DFT results

CH3F adsorbed on Mo(111)
functional: detailed balance with unit sticking on optB88-vdW//rev-vdW-DF2
remark: the same calculation in rev-vdW-DF2 missed its lab check on binding energies
log10 of the desorption rate constant in s⁻¹ (200 °C): 10.3
log10 of the desorption rate constant in s⁻¹ (300 °C): 10.9
log10 of the desorption rate constant in s⁻¹ (400 °C): 11.3

AlHI2* on Al-terminated RuAl(100)
functional: detailed balance with unit sticking on RPBE//rev-vdW-DF2
remark: the same calculation in rev-vdW-DF2 missed its lab check on binding energies
log10 of the desorption rate constant in s⁻¹ (200 °C): -2.5
log10 of the desorption rate constant in s⁻¹ (300 °C): 1.0
log10 of the desorption rate constant in s⁻¹ (400 °C): 3.4

NO* on Si-terminated Mo3Si(110)
functional: detailed balance with unit sticking on r²SCAN+rVV10//rev-vdW-DF2
remark: the same calculation in rev-vdW-DF2 missed its lab check on binding energies
log10 of the desorption rate constant in s⁻¹ (200 °C): -6.3
log10 of the desorption rate constant in s⁻¹ (300 °C): -2.4
log10 of the desorption rate constant in s⁻¹ (400 °C): 0.3

CH2C(OH)CHCO adsorbed on Ru(0001)
functional: detailed balance with unit sticking on optB88-vdW//rev-vdW-DF2
remark: the same calculation in rev-vdW-DF2 missed its lab check on binding energies
log10 of the desorption rate constant in s⁻¹ (200 °C): -15.6
log10 of the desorption rate constant in s⁻¹ (300 °C): -9.4
log10 of the desorption rate constant in s⁻¹ (400 °C): -5.1

adsorbed SiBr4 on the Si termination of C49-TiSi2(021) (indexed with a < c < b)
functional: detailed balance with unit sticking on rev-vdW-DF2
remark: this method missed its lab check on binding energies
log10 of the desorption rate constant in s⁻¹ (200 °C): 12.4
log10 of the desorption rate constant in s⁻¹ (300 °C): 13.1
log10 of the desorption rate constant in s⁻¹ (400 °C): 13.5

Si-terminated hexagonal MoSi2(10-11) with adsorbed HCHO
functional: detailed balance with unit sticking on rev-vdW-DF2
remark: this method missed its lab check on binding energies
log10 of the desorption rate constant in s⁻¹ (200 °C): -2.1
log10 of the desorption rate constant in s⁻¹ (300 °C): 1.2
log10 of the desorption rate constant in s⁻¹ (400 °C): 3.6

CH2NH on Al-terminated γ-TiAl(110)
functional: detailed balance with unit sticking on optB88-vdW//rev-vdW-DF2
remark: the same calculation in rev-vdW-DF2 missed its lab check on binding energies
log10 of the desorption rate constant in s⁻¹ (200 °C): 1.3
log10 of the desorption rate constant in s⁻¹ (300 °C): 4.2
log10 of the desorption rate constant in s⁻¹ (400 °C): 6.2

MoF3* on Si-terminated Mo5Si3(110)
functional: detailed balance with unit sticking on rev-vdW-DF2
remark: this method missed its lab check on binding energies
log10 of the desorption rate constant in s⁻¹ (200 °C): -16.8
log10 of the desorption rate constant in s⁻¹ (300 °C): -10.7
log10 of the desorption rate constant in s⁻¹ (400 °C): -6.4

HfBr3 adsorbed on the Si-terminated HfSi(210) surface (b < c < a)
functional: detailed balance with unit sticking on rev-vdW-DF2
remark: this method missed its lab check on binding energies
log10 of the desorption rate constant in s⁻¹ (200 °C): -24.0
log10 of the desorption rate constant in s⁻¹ (300 °C): -16.8
log10 of the desorption rate constant in s⁻¹ (400 °C): -11.7

SiHF3* on Rh(211)
functional: detailed balance with unit sticking on optB88-vdW//rev-vdW-DF2
remark: the same calculation in rev-vdW-DF2 missed its lab check on binding energies; some starts fell apart, so it may be short-lived
log10 of the desorption rate constant in s⁻¹ (200 °C): 12.4
log10 of the desorption rate constant in s⁻¹ (300 °C): 12.7
log10 of the desorption rate constant in s⁻¹ (400 °C): 13.0

TiCpCl3 adsorbed on N/Ti-terminated TiN(100)
functional: detailed balance with unit sticking on r²SCAN+rVV10//rev-vdW-DF2
remark: the same calculation in rev-vdW-DF2 missed its lab check on binding energies
log10 of the desorption rate constant in s⁻¹ (200 °C): -9.5
log10 of the desorption rate constant in s⁻¹ (300 °C): -4.9
log10 of the desorption rate constant in s⁻¹ (400 °C): -1.7

CH3N(CH3)CHO* on Cu(111)
functional: detailed balance with unit sticking on optB88-vdW//rev-vdW-DF2
remark: the same calculation in rev-vdW-DF2 missed its lab check on binding energies
log10 of the desorption rate constant in s⁻¹ (200 °C): 9.4
log10 of the desorption rate constant in s⁻¹ (300 °C): 10.6
log10 of the desorption rate constant in s⁻¹ (400 °C): 11.4

CH3CH(CH3)OH* on Ni(111)
functional: detailed balance with unit sticking on rev-vdW-DF2
remark: this method missed its lab check on binding energies
log10 of the desorption rate constant in s⁻¹ (200 °C): 9.5
log10 of the desorption rate constant in s⁻¹ (300 °C): 10.7
log10 of the desorption rate constant in s⁻¹ (400 °C): 11.5

HN(CH3)2 on Co/Si-terminated CoSi(100)
functional: detailed balance with unit sticking on RPBE//rev-vdW-DF2
remark: the same calculation in rev-vdW-DF2 missed its lab check on binding energies
log10 of the desorption rate constant in s⁻¹ (200 °C): 11.2
log10 of the desorption rate constant in s⁻¹ (300 °C): 12.2
log10 of the desorption rate constant in s⁻¹ (400 °C): 12.8

WO2Cl2 adsorbed on W(110)
functional: detailed balance with unit sticking on r²SCAN+rVV10//rev-vdW-DF2
remark: the same calculation in rev-vdW-DF2 missed its lab check on binding energies; a pose with a barely broken bond is lower; some starts fell apart, so it may be short-lived
log10 of the desorption rate constant in s⁻¹ (200 °C): -30.6
log10 of the desorption rate constant in s⁻¹ (300 °C): -22.2
log10 of the desorption rate constant in s⁻¹ (400 °C): -16.3

SiBr3N(CH3)2* on Si-terminated TaSi2(10-12)
functional: detailed balance with unit sticking on optB88-vdW//rev-vdW-DF2
remark: the same calculation in rev-vdW-DF2 missed its lab check on binding energies
log10 of the desorption rate constant in s⁻¹ (200 °C): 9.3
log10 of the desorption rate constant in s⁻¹ (300 °C): 10.8
log10 of the desorption rate constant in s⁻¹ (400 °C): 11.9

cyclic adsorbate cyclo[C(CH2)CHCHCHCH] on an Ir(211) slab
functional: detailed balance with unit sticking on RPBE//rev-vdW-DF2
remark: the same calculation in rev-vdW-DF2 missed its lab check on binding energies
log10 of the desorption rate constant in s⁻¹ (200 °C): -6.9
log10 of the desorption rate constant in s⁻¹ (300 °C): -2.4
log10 of the desorption rate constant in s⁻¹ (400 °C): 0.7

CF3CHCHC(CF3)O on the Al-terminated (001) surface of θ-phase CuAl2
functional: detailed balance with unit sticking on optB88-vdW//rev-vdW-DF2
remark: the same calculation in rev-vdW-DF2 missed its lab check on binding energies
log10 of the desorption rate constant in s⁻¹ (200 °C): -17.5
log10 of the desorption rate constant in s⁻¹ (300 °C): -11.0
log10 of the desorption rate constant in s⁻¹ (400 °C): -6.4

cyclo-C(CH2CH3)(SiCl3)CHCHCHCH_ads at the Ni/Si-terminated NiSi(111) surface
functional: detailed balance with unit sticking on r²SCAN+rVV10//rev-vdW-DF2
remark: the same calculation in rev-vdW-DF2 missed its lab check on binding energies
log10 of the desorption rate constant in s⁻¹ (200 °C): -1.7
log10 of the desorption rate constant in s⁻¹ (300 °C): 2.1
log10 of the desorption rate constant in s⁻¹ (400 °C): 4.7

HiPr-amd adsorbed on Co/Si-terminated CoSi2(110), HiPr-amd: N,N'-diisopropylacetamidine
functional: detailed balance with unit sticking on optB88-vdW//rev-vdW-DF2
remark: the same calculation in rev-vdW-DF2 missed its lab check on binding energies
log10 of the desorption rate constant in s⁻¹ (200 °C): 1.4
log10 of the desorption rate constant in s⁻¹ (300 °C): 4.7
log10 of the desorption rate constant in s⁻¹ (400 °C): 7.0

AlCl2I adsorbed on Al-terminated Al3Ti(110)
functional: detailed balance with unit sticking on r²SCAN+rVV10//rev-vdW-DF2
remark: the same calculation in rev-vdW-DF2 missed its lab check on binding energies
log10 of the desorption rate constant in s⁻¹ (200 °C): -6.1
log10 of the desorption rate constant in s⁻¹ (300 °C): -2.0
log10 of the desorption rate constant in s⁻¹ (400 °C): 0.7

CH3CN adsorbed on Co(0001)
functional: detailed balance with unit sticking on optB88-vdW//rev-vdW-DF2
remark: the same calculation in rev-vdW-DF2 missed its lab check on binding energies
log10 of the desorption rate constant in s⁻¹ (200 °C): -0.2
log10 of the desorption rate constant in s⁻¹ (300 °C): 2.8
log10 of the desorption rate constant in s⁻¹ (400 °C): 4.8

HCHO* on Si-terminated NbSi2(10-12)
functional: detailed balance with unit sticking on optB88-vdW//rev-vdW-DF2
remark: the same calculation in rev-vdW-DF2 missed its lab check on binding energies; the surface itself rearranges
log10 of the desorption rate constant in s⁻¹ (200 °C): -2.6
log10 of the desorption rate constant in s⁻¹ (300 °C): 0.9
log10 of the desorption rate constant in s⁻¹ (400 °C): 3.3

surface-bound Al(2,4-pentanedionate)I2 on NiAl (110), Al/Ni-terminated, acac: acetylacetonate
functional: detailed balance with unit sticking on rev-vdW-DF2
remark: this method missed its lab check on binding energies
log10 of the desorption rate constant in s⁻¹ (200 °C): 9.4
log10 of the desorption rate constant in s⁻¹ (300 °C): 11.4
log10 of the desorption rate constant in s⁻¹ (400 °C): 12.7